| Formula | System | Functional | Remark | Result |
|---|---|---|---|---|
| C-for-Si substitution at the abrupt interface of SiO2 with (111)-oriented Si | 0.49×10¹⁴ per cm² | r2SCAN meta-GGA | an idealized interface; this method failed its lab check | ΔE_seg (bulk Si → interface) -0.98 eV; upward shift of the SiO2 band edges relative to silicon caused by the dopant -0.05 eV |
| hydrogen interstitial at the NiSi(001)/Si(001) interface | 0.56×10¹⁴ per cm² | r2SCAN meta-GGA | the contact is strongly strained; an idealized interface; this method failed its lab check | ΔE_seg (bulk Si → interface) -1.63 eV; E_seg (relative to bulk NiSi) -1.06 eV |
| Pt impurity at the Ti site of the TiSi(001)/Si(111) heterointerface | 1.95×10¹⁴ per cm² | HSE06 hybrid DFT | another sort of site lies lower; the contact is strongly strained; an idealized interface; the same calculation in r2SCAN failed its lab check | E_seg (relative to bulk TiSi) -0.51 eV |
| Si/Si0.75Ge0.25(001) heterojunction with O incorporated interstitially at the interface | 0.83×10¹⁴ per cm² | r2SCAN meta-GGA | the alloy is an ordered stand-in; a nearly equal site gives another shift | E_seg (relative to bulk Si0.75Ge0.25) 0.01 eV; ΔE_seg (bulk Si → interface) -0.05 eV; band offset shift (Si − Si0.75Ge0.25) 0.00 eV |
| substitutional Zn on the Ge site at the GaAs/Ge(110) interface | 1.46×10¹⁴ per cm² | HSE06 hybrid DFT | - | ΔE_seg (bulk Ge → interface) -0.19 eV |
| H as an interstitial at the interface of Ge on Si(001) | 1.69×10¹⁴ per cm² | r2SCAN meta-GGA | - | ΔE_seg (bulk Si → interface) -0.02 eV; ΔE_seg (bulk Ge → interface) -0.25 eV; transfer energy from bulk Si to bulk Ge 0.23 eV |
| SiO2/Si(110):Na_i, graded interface | 1.59×10¹⁴ per cm² | HSE06 hybrid DFT | an idealized interface; this method failed its lab check | ΔE_seg (bulk Si → interface) -2.31 eV |
| fluorine interstitial at the TiN(001)/Si(001) interface | 0.67×10¹⁴ per cm² | r2SCAN meta-GGA | the contact is strongly strained; an idealized interface; this method failed its lab check | ΔE_seg (bulk Si → interface) -2.51 eV; E_seg (relative to bulk TiN) -5.58 eV |
| interfacial germanium impurity on silicon lattice sites, Ti5Si3(0001) on Si(111) | 0.65×10¹⁴ per cm² | r2SCAN meta-GGA | another sort of site lies lower; the contact is strongly strained; an idealized interface; this method failed its lab check | ΔE_seg (bulk Si → interface) -0.10 eV; E_seg (relative to bulk Ti5Si3) -0.13 eV |
| 4H-SiC(0001) contacted by Ti(0001), with fluorine in an interstitial site at the interface | 3.05×10¹⁴ per cm² | HSE06 hybrid DFT | the contact is strongly strained; the reference site may not be converged; a lone dopant may differ; an idealized interface; the same calculation in r2SCAN failed its lab check on Si and Ge | interface segregation energy relative to bulk 4H-SiC -6.15 eV; ΔE_seg (bulk Ti → interface) -0.19 eV; partition energy, bulk Ti minus bulk 4H-SiC -5.96 eV |
| interfacial tin impurity on silicon lattice sites, NiSi(101) on Si(111) | 0.97×10¹⁴ per cm² | r2SCAN meta-GGA | an idealized interface; this method failed its lab check | ΔE_seg (bulk Si → interface) -0.49 eV; E_seg (relative to bulk NiSi) -1.10 eV; Schottky barrier height change for electrons relative to the clean interface -0.02 eV |
| Si/Si0.75Ge0.25(001) heterojunction with F incorporated interstitially at the interface | 1.66×10¹⁴ per cm² | r2SCAN meta-GGA | the alloy is an ordered stand-in | E_seg (relative to bulk Si0.75Ge0.25) -0.06 eV; ΔE_seg (bulk Si → interface) -0.01 eV; partition energy ΔE (in Si − in Si0.75Ge0.25) -0.05 eV |